An Al interstitial defect (Al_{i}) in β-ZrSi (space group Cmcm, orthorhombic) was studied in DFT (r2SCAN), where its binding energy of one added Al atom equals -4.90 eV, its voltage for one added Al atom equals -1.63 V, its volume that one added Al atom takes up equals 21.6 Å³ and its change of the cell's net moment with one Al atom added equals 0.00 μB.
Within DFT (r2SCAN), a (110) slab of Y2NiInGe5 (space group Amm2, orthorhombic) (spin-paired calculation) is found to have a work function of 3.9 eV.
Within DFT (r2SCAN), the (111) surface of AgIn5S8 (space group Pmma) is found to have a surface energy of 0.5 J/m².
Within r2SCAN+rVV10, Hg7Cd8ReTe8S8 (space group P1, triclinic) is found to have a largest atomic moment of 1.43 μB and a magnetisation of 0.04 T.